First-principles data

We ran PBEsol + Landauer transport on Ta solute at the Σ9 (221)[1-10] STGB in bcc Mo (Mo-site substitution, solute areal density 3.36 nm⁻²) (remark: the same calculation in r2SCAN missed its lab check on pure metals' clean boundaries; may not be converged) and found that its ΔRA relative to the clean boundary is -0.137 fΩ m², its AR is 0.709 fΩ m², its R̄ is 46.8 % and its conductance per area from the Landauer formula is 0.6595 ×10¹⁵ S/m².
We ran transition-state theory on rev-vdW-DF2//r2SCAN+rVV10 on the reaction N-H* + N-Hf(NEtMe)3* → (N)2Hf(NEtMe)2* + HNEtMe (later ligand exchange; following N-H* + Hf(NEtMe)4 → N-Hf(NEtMe)3* + HNEtMe; the grafted Hf is bonded to one NH and one NH2 of the surface) on (0001) surface of β-Si3N4 covered by 6.0 NH2 and 6.0 NH per nm² (cell cross-section 1.50 nm² parallel to the surface) (remark: r2SCAN+rVV10 missed its lab check on barriers) and found that its lg(k/s⁻¹) at 100 °C is 5.8, its lg(k/s⁻¹) at 200 °C is 7.3, its lg(k/s⁻¹) at 300 °C is 8.3 and its lg(k/s⁻¹) at 400 °C is 9.0.
We ran rev-vdW-DF2 on one tin atom incorporated on the tantalum sublattice of Al3Ta at 1.3 Å below the aluminum-terminated (110) face (off-site relaxation of Sn) (remark: this method missed its lab check on pure metals) and found that its energy to substitute tin for tantalum, with solid α-tin and solid tantalum as reservoirs is 1.55 eV and its E_seg (vs. equivalent site 4.0 Å deep, negative when this site is preferred) is -1.10 eV.
When a threefold-coordinated Ga atom with one dangling bond and three As neighbours, near the interface between Al2O3 and In0.5Ga0.5As(110) (0.8 Å into the In0.5Ga0.5As from interface 2, lower (110) face of In0.5Ga0.5As against Al2O3) is calculated with HSE06 hybrid DFT (remark: one site in one model), the net magnetic moment (spin only) in charge state -1 is 0.00 μB, the nearest-neighbour distance of the Ga atom (Ga–As), q = -1 is 2.641 Å and the IAO-based partial atomic charge on Ga at total charge -1 is -0.11 e.
We ran r2SCAN ΔSCF on r2SCAN+rVV10 geometries on a surface Co atom (bonded to 9 Co, and to Si of the adsorbate; 0.1 Å below the adsorbate-free surface's top heavy atom) beside reacted Si2Cl6 (split into Cl3Si2 (on Co) and 3 × Cl (on Co)) on clean (0001) surface of cobalt (adsorbed at an areal density of 1.19/nm²) (remark: its lab check passed, but had no case like this; its calibration, in a metal, may not carry over; other products may be lower; about the mean of a spin-split line) and found that its BE(Co 2p3/2) relative to the Fermi edge with single-line experimental calibration is 778.42 eV.
When IrCp(CO)2 adsorbed on Ir(111) is calculated with detailed balance with unit sticking on r2SCAN+rVV10//rev-vdW-DF2 (remark: the same calculation in rev-vdW-DF2 missed its lab check on binding energies), the lg(k_des/s⁻¹) at T = 200 °C is -24.1, the lg(k_des/s⁻¹) at T = 300 °C is -16.6 and the lg(k_des/s⁻¹) at T = 400 °C is -11.3.
When an O atom (bonded to 3 In; 3.59 Å from the defect) at an O vacancy (charge 0; the missing O was bonded to 1 In and 2 Ga; nearest metals Ga at 1.6 Å, In at 1.7 Å, Ga at 2.4 Å, Zn at 2.6 Å and In at 3.4 Å) in a-In–Ga–Zn–O with cation ratio In:Ga:Zn = 3:1:1 is calculated with r2SCAN meta-GGA (remark: such values missed their lab check; a learned potential made the glass), the ¹⁷O quadrupole coupling C_Q (eQV_zz/h) is 3.16 MHz and the ηQ is 0.05.
When the band of the Hf-O stretch of OH bonded to Hf (the 3rd highest in wavenumber of 3 such; 2 modes per cell) at the reacting site before the step Hf-O-H* + HfCl4 → Hf-O-HfCl3* + HCl (earlier: HfCl4 binds at O-H and loses Cl as HCl, then H2O replaces the grafted group's Cl with OH, releasing HCl (three times)) on hydroxylated α-cristobalite SiO2(101) (single silanols, 4.9 OH/nm²) (cell covering 1.6 square nanometres) is calculated with GGA-PBEsol (remark: such values missed their lab check in r2SCAN+rVV10), the intensity-weighted mean harmonic frequency is 532 cm^-1.
We ran LC-ωPBE-D3(BJ)/SMD//B3LYP-D4 on the aqueous cleavage of the Si-O bond of Si(OH)3-OSiH3 (a cluster model of SiO2) by water (2 further explicit waters, in pure water, associative path) (remark: this method missed its lab check) and found that its ΔG(separated reactants → reactant complex) at 25 °C is 16.2 kJ mol⁻¹, its G_rel of the 1st TS (forming Si–O bond, 25 °C, zero at separated reactants) is 60.0 kJ mol⁻¹, its Gibbs free energy of the intermediate (adduct) relative to the separated reactants at 25 °C is 57.5 kJ mol⁻¹, its Gibbs free energy ΔG at 25 °C of the second transition state, involving cleavage of the Si–O bond and 3 hydrogen transfers, referenced to infinitely separated reactants is 93.8 kJ mol⁻¹ and its Gibbs free energy change from the separated reactants to the product complex at 25 °C is 33.1 kJ mol⁻¹.
We ran harmonic transition-state theory on r2SCAN+rVV10//rev-vdW-DF2 on the reaction Ti(cyclo[CCHCHCHCH])(Cp)* → Ti(Cp)* + cyclo[CCHCHCHCH]* on Si-terminated TiSi(210) (axes b < c < a) (remark: the same calculation in rev-vdW-DF2 missed its lab check on barriers) and found that its log10 k_fwd (s⁻¹) at 200 °C is 8.9, its log10 k_fwd (s⁻¹) at 300 °C is 9.5, its log10 k_fwd (s⁻¹) at 400 °C is 10.0 and its log10 of the reverse reaction rate per site in s⁻¹ at unit coverages and 300 °C is 9.9.
When an N atom (in C6H6N; bonded to H and C, and to Zn of the surface) of the adsorbed product of the step OH* + aniline → NHPh* + H2O on hydroxylated wurtzite ZnO(0001) (5.6 bridging OH/nm²) (adsorbed at an areal density of 0.92/nm²) is calculated with r2SCAN on r2SCAN+rVV10 geometries (remark: the slab has an unscreened polarization field; the product may have lower forms), the ground-state partial charge on N from Bader analysis is -1.34 e, the Bader charge of N with the core hole (hole charge included) is -1.24 e and the extra electrons in the adsorbate's Bader volumes with the core hole relative to the ground state (overestimate of charge transfer) is 0.22.
We ran DD-PBE0 + transition-state theory with r2SCAN prefactors on hydrogen interstitial (H_i) in a-In-Ga-Zn-O with In:Ga:Zn = 1:1:4 (156-atom supercell, sample 5) (remark: a learned potential made the glass; the activation energy is too high, to judge by measurements) and found that its log10 of the defect diffusion coefficient in cm²/s for charge state +1 at 100 °C is -19.1, its log10 of the defect diffusion coefficient in cm²/s for charge state +1 at 200 °C is -15.1, its log10 of the defect diffusion coefficient in cm²/s for charge state +1 at 300 °C is -12.5 and its log10 of the defect diffusion coefficient in cm²/s for charge state +1 at 400 °C is -10.7.
When the reaction H2 → H* + H* (dissociative adsorption) on adsorbate-free Cu(111) (cell cross-section 0.88 nm² parallel to the surface) is calculated with r2SCAN+rVV10, the net Bader charge of the reacting Cu atom at the saddle point is 0.06 e.
When InCl3/hydroxylated α-Al2O3(0001), bridging OH density 15.3 nm⁻² (molecular adsorption, coverage 0.73 nm⁻²) is calculated with r2SCAN+rVV10, the net Bader charge of the adsorbate is -0.11 e and the vacuum energy level shift on adsorption is 1.89 eV.
We ran HSE06 hybrid DFT on wurtzite GaN with Hf on 12.5% of the cation sites and compensating vacancies on 4.17% of the cation sites (stress-free, one quasi-random Ga40Hf6N48 cell, single domain) (remark: the same calculation in r2SCAN+rVV10 missed its lab check) and found that its d33 is 6.3 pm/V, its d31 is -2.2 pm/V, its d15 is -2.8 pm/V and its d33,f piezo coefficient of a clamped thin film (c-axis direction) is 4.79 pm/V.
We ran DFT-LDA on wurtzite Al0.75Sc0.25N doped with Zr (6.25% of cation sites), charge-compensated by cation vacancies (2.08% of cation sites) ((0001) growth plane, -1% biaxial strain, disorder represented by a single quasi-random Al32Sc12Zr3N48 supercell) (remark: not checked against measurements) and found that its a-axis length is 3.228 Å and its lattice constant c is 4.920 Å.
When the homogeneous gas-phase protolytic reaction between Al(C2H5)3 and N2H4 producing Al(NH2NH)(C2H5)2 and C2H6 is calculated with CCSD(T)//ωB97X-D3(BJ), the ΔrH(298 K) is -115.9 kJ mol⁻¹.
We ran r2SCAN+rVV10 on a single Al adatom on Ta(110) and found that its shortest adatom–Ta bond length at the global-minimum site is 2.62 Å, its adsorption height at the most stable site, measured from the clean surface's topmost atom is 1.88 Å, its net atomic charge from Bader analysis at the most stable site is 0.15 e and its absolute value of the Hirshfeld-projected spin moment on the adatom, most stable site is 0.00 μB.
We ran r2SCAN on r2SCAN+rVV10 geometries on a substrate-free HfO2 film 6 cation layers thick, cut parallel to the (001) plane of the antipolar Pbca crystal (orientation given for a 10.0 × 5.2 × 5.0 Å bulk cell, each surface carrying 2 adsorbed H2O per 52 Å²) (remark: the same calculation in r2SCAN+rVV10 missed its lab check) and found that its specific surface energy (mean of both faces, relative to the crystal and free H2O at 0 K) is 0.79 J/m² and its mean H2O uptake energy per molecule, relative to the adsorbate-free film (negative if downhill) is -1.849 eV.
We ran r2SCAN-D4//ωB97X-D3(BJ) on the gas-phase dissociation Cu(nacnac)(PH3) → Cu(PH3) + nacnac (nacnac: N,N'-dimethyl-2,4-pentanediiminato) (remark: not checked against measurements) and found that its BDE at 0 K is 4.27 eV.
When an O atom (bonded to 2 Ga and 1 Zn at 1.80 to 1.97 Å) in amorphous In-Ga-Zn oxide (In:Ga:Zn = 1:4:1) (defect-free, quenched sample 2) is calculated with r2SCAN meta-GGA (remark: such values missed their lab check; a learned potential made the glass), the ¹⁷O quadrupole coupling C_Q (eQV_zz/h) is 5.16 MHz and the ηQ is 0.83.
We ran RPBE + Boltzmann transport with electron-phonon scattering on intermetallic ZrCd (P4/nmm) (remark: the same calculation in r2SCAN missed its lab check) and found that its electrical resistivity due to phonon scattering at 295 K, current along a is 26.4 micro-ohm cm, its ρph along the c axis at 295 K is 34.0 micro-ohm cm, its electron-phonon resistivity ρe-ph at 295 K (inverse of the orientationally averaged conductivity) is 28.5 micro-ohm cm and its carrier mean free path of the electrons at 295 K, as the ρλ product over the electron-phonon resistivity is 4.67 nm.
We ran HSE06 + Boltzmann transport with a constant mean free path on intermetallic Y2CoGa8 (P4/mmm) (relaxed using the r2SCAN functional) (remark: not checked against measurements) and found that its transverse orbital magnetoresistance Δρ/ρ at Bλ = 100 T nm (averaged over three axes) is 2.8 %, its transverse orbital magnetoresistance Δρ/ρ at Bλ = 1000 T nm (averaged over three axes) is 59 %, its relative resistivity change from orbital motion in a longitudinal magnetic field, averaged over three axes at Bℓ = 100 T nm is 1.3 % and its relative resistivity change from orbital motion in a longitudinal magnetic field, averaged over three axes at Bℓ = 1000 T nm is 15 %.
When the formation of CH* and C* from CHC* on the Si-terminated (021) facet of TiSi2 in the C49 structure (axis convention a < c < b) is calculated with optB88-vdW//rev-vdW-DF2 (remark: not checked against measurements), the energy change of the surface reaction, each species adsorbed on its own is -0.71 eV.
We ran r2SCAN+rVV10 on NH3 adsorbed on GaN(0001), Cl-terminated at θ = 3/4 with respect to top Ga (molecular adsorption, coverage 0.95 nm⁻²) (remark: distant slab atoms move, so it may depend on the cell's size; the slab has an unscreened polarization field; at best metastable, as a reacted form is lower in r2SCAN+rVV10) and found that its shortest interfacial N-Ga bond, adsorbate N to substrate Ga is 1.98 Å, its shortest H···Cl hydrogen-bond distance (adsorbate N-H donor) is 2.22 Å and its maximum adsorption-induced N–H bond length change is 0.008 Å.
We ran harmonic transition-state theory on r2SCAN+rVV10//rev-vdW-DF2 on the surface reaction CH2CH_ads → CH2C_ads + H_ads on single-crystal Rh(211) (remark: the same calculation in rev-vdW-DF2 missed its lab check on barriers; the slab's lower magnetic state isn't used) and found that its log10 k_fwd (s⁻¹) at 200 °C is 12.6, its log10 k_fwd (s⁻¹) at 300 °C is 12.7, its log10 k_fwd (s⁻¹) at 400 °C is 12.8 and its log10 of the reverse reaction rate per site in s⁻¹ at unit coverages and 300 °C is 6.4.
When SiFCH3* dissociation to CH3* + SiF* on Mo3Si(110)-Si is calculated with harmonic transition-state theory on r2SCAN+rVV10//rev-vdW-DF2 (remark: the same calculation in rev-vdW-DF2 missed its lab check on barriers), the log10 k_fwd (s⁻¹) at 200 °C is 1.5, the log10 k_fwd (s⁻¹) at 300 °C is 3.4, the log10 k_fwd (s⁻¹) at 400 °C is 4.8 and the log10 of the reverse reaction rate per site in s⁻¹ at unit coverages and 300 °C is 4.3.
When the aqueous cleavage of the Si-O bond of SiF3-OB(OH)2 (a cluster model of borosilicate glass) by HF with H3O⁺ (3 further explicit waters, etchant at 1 mol/L, its parts already together, associative path) is calculated with PBE0-D3(BJ)/SMD//B3LYP-D4 (remark: this method missed its lab check), the ΔG(separated reactants → reactant complex) at 25 °C is 30.9 kJ mol⁻¹, the ΔG at 25 °C from the separated reactants to the first transition state (Si–F bond formation with hydrogen transfer) is 50.7 kJ mol⁻¹, the Gibbs energy change from the separated reactants to the first intermediate (adduct) at 25 °C is 15.7 kJ mol⁻¹, the Gibbs energy ΔG of the 2nd intermediate (addition complex) relative to the infinitely separated reactants at 25 °C is 25.6 kJ mol⁻¹, the G_rel of the 3rd TS (Si-O bond-breaking step, T = 25 °C, zero at isolated reactants) is 29.6 kJ mol⁻¹ and the Gibbs free energy change from the separated reactants to the product complex at 25 °C is 18.7 kJ mol⁻¹.
When the surface reaction CH3CNHCH2_ads → CH3CNHCH_ads + H_ads on single-crystal Ru(10-15) is calculated with RPBE//rev-vdW-DF2 (remark: not checked against measurements), the energy change of the surface reaction, each species adsorbed on its own is 0.02 eV.
We ran harmonic transition-state theory on optB88-vdW//rev-vdW-DF2 on CNH* → CN* + H* on Al/Sc-terminated Al3Sc(111) (remark: the same calculation in rev-vdW-DF2 missed its lab check on barriers; the surface itself rearranges) and found that its log10 of the reverse reaction rate per site in s⁻¹ at unit coverages and 300 °C is 0.2.
When the (32-52) TB in hcp-Hf is calculated with r2SCAN + Landauer transport (remark: this method missed its lab check; a lower structure may exist; may depend on the cell's size), the AR is 2.53 fΩ m², the R̄ is 56.7 % and the conductance per area from the Landauer formula is 0.2238 ×10¹⁵ S/m².
We ran ωB97M-V//ωB97X-D3(BJ) on the gas-phase dissociative ionization e⁻ + CoCp(CO)(PH3) → Co(CO)(PH3)⁺ + Cp + 2 e⁻ (remark: not checked against measurements) and found that its thermochemical reaction threshold ΔE(0 K) is 9.12 eV.